| formula | space group | system | method | remark | result |
|---|---|---|---|---|---|
| Ir | Fm-3m | W migration by the vacancy mechanism, on Ir's site, paired with a vacancy of Ir | PBEsol on r2SCAN geometries | not checked against measurements | migration barrier (in all three dimensions) 3.13 eV; top of the highest hop in which the guest moves (above the lowest guest-vacancy pair) 3.13 eV; solute-vacancy binding energy (positive if they attract) -0.14 eV |
| gaseous Si2H3⁺ | - | singlet, cation of: disilenyl radical | ωB97X-D3(BJ) | - | Hirshfeld charge on the SiH group 0.54 e; Hirshfeld charge on the SiH2 group 0.46 e |
| first transition state in the aqueous cleavage of the Si-N bond of Si(NH2)2(OH)-NHSiH3 (a cluster model of silicon nitride) by HF2⁻ with NH4⁺ | - | 3 further explicit waters, etchant at 1 mol/L, its parts already together, associative path; at this point: Si-F forms | B3LYP-D4/C-PCM | - | Si-N distance (bond to the leaving group) 1.702 Å; magnitude of the imaginary frequency 126 cm-1; Si-F distance (forming bond) 2.433 Å; angle between the forming bond and the bond to the leaving group 81 degrees |
| one silver atom incorporated on the nickel sublattice of NiAl at 2.1 Å below the Al/Ni-terminated (110) face | - | - | r2SCAN+rVV10 on rescaled rev-vdW-DF2 geometries | the same calculation in rev-vdW-DF2 missed its lab check on pure metals | substitution energy (Ag taken from solid Ag, Ni returned to ferromagnetic solid Ni) 1.67 eV; segregation energy (from the like site 4.2 Å deep, negative if this site is favored) -0.19 eV |
| bare W(110) surface | - | reaction HfCl4 → HfCl3* + Cl* at a full inhibitor layer of isopropanol (bound by iPrOH → C3H7O* + ½ H2; 4.0 per nm²), surface cell area 1.48 nm² | r2SCAN+rVV10 | the inhibitors move aside, over an unknown barrier | Bader charge of the reacting W atom at the transition state 0.33 e; Bader charge of the reacting Hf atom at the transition state 1.83 e; Bader charge of the reacting Cl atom at the transition state -0.68 e |
| hydroxylated α-cristobalite SiO2(101) with 4.9 single silanols per nm² | - | etch step (*O)2SiF2 + HF(g) + H2O(g) → (*O)SiF3 + *OH + H2O(g) (HF breaking the Si-O back bond, with H2O as the proton's relay; once the site has reacted with 1 HF), 1.63 nm² supercell | transition-state theory on ωB97M-V//r2SCAN+rVV10 with a CCSD(T) cluster correction | r2SCAN+rVV10 missed its lab check on barriers; the products lie above the transition state; the saddle may be that of another motion | log10 of the rate constant of crossing the barrier in s⁻¹ (from the adsorbed state, 25 °C) -0.6; log10 of the rate constant of crossing the barrier in s⁻¹ (from the adsorbed state, 250 °C) 5.1; log10 of the rate constant of crossing the barrier in s⁻¹ (from the adsorbed state, 600 °C) 8.2 |
| SiI3N(C(CH3)(NCH3))(CH3) adsorbed on Ru/Si-terminated CsCl-type RuSi(110) | - | - | RPBE//rev-vdW-DF2 | the same calculation in rev-vdW-DF2 missed its lab check; a lower, chelated state may have been missed | adsorption energy (negative if bound) 1.06 eV; formation energy (against CH4(g), NH3(g), SiH4(g), HI(g) and H2(g)) 4.37 eV |
| a shorted capacitor of polar (Pca21) Hf0.5Zr0.5O2 (001) between N-ended MoN(0001) electrodes | - | 8 cation planes thick, ordered alloy, NiAs-type MoN strained to fit the film, abrupt single-domain model, polarization counted from cubic fluorite | self-consistent HSE06 on r2SCAN+rVV10 geometries | the same calculation in HSE06 missed its lab check; the electrode is strained by up to 8.1%; an electrode reconstructed; a hybrid is unreliable in the metal | electron barrier (interface that the polarization points away from) 3.10 eV; electron barrier (interface that the polarization points toward) 3.51 eV; hole barrier (interface that the polarization points away from) 2.69 eV; hole barrier (interface that the polarization points toward) 2.28 eV |
| gaseous SiMe3(OEt) | - | name: ethoxytrimethylsilane | ωB97M-V//ωB97X-D3(BJ) | not checked against measurements | vertical ionization energy 9.69 eV; adiabatic ionization energy 9.14 eV |
| the aqueous cleavage of the Ge-O bond of Ge(OH)2F-OSiH3 (a cluster model of SiGe's oxide) by HF2⁻ | - | 3 further explicit waters, etchant at 1 mol/L, associative path | LC-ωPBE-D3(BJ)/SMD//B3LYP-D4 | this method missed its lab check | Gibbs energy of the reactant complex relative to the separated reactants (25 °C) 14.8 kJ/mol; Gibbs energy of the first transition state relative to the separated reactants (Ge-F forms, 25 °C) 22.1 kJ/mol; Gibbs energy of the first intermediate relative to the separated reactants (adduct, 25 °C) -7.2 kJ/mol; Gibbs energy of the second transition state relative to the separated reactants (Ge-F forms and H transfer, 25 °C) 26.4 kJ/mol; Gibbs energy of the second intermediate relative to the separated reactants (adduct, 25 °C) 10.9 kJ/mol; Gibbs energy of the third intermediate relative to the separated reactants (adduct, 25 °C) 1.5 kJ/mol |
| an adatom of Mo on free-standing monolayer 2H-WS2 | - | - | dielectric-dependent range-separated hybrid r2SCAN | a charge is only barely stable | most stable charge with Fermi level in mid gap 1 e; highest stable charge 1 e; lowest stable charge -1 e |
| (31-42) twin interface in hcp Hf | - | - | PBEsol + Landauer transport | the same calculation in r2SCAN missed its lab check; may depend on the cell's size | specific resistance 2.81 fΩ m²; mean electron reflection probability 59.7 %; Landauer conductance per area 0.2123 ×10¹⁵ S/m² |